Calculated properties

LiBeSnF5 [C2/m] by r2SCAN+rVV10 → ΔEQ(¹¹⁹Sn) 3.72 mm/s
CaSnSiO5 [C2/c] by r2SCAN+rVV10 → ΔEQ(¹¹⁹Sn) 1.55 mm/s
EuSnBr4 [R-3m] by r2SCAN+rVV10 → ΔEQ(¹¹⁹Sn) 0.17 mm/s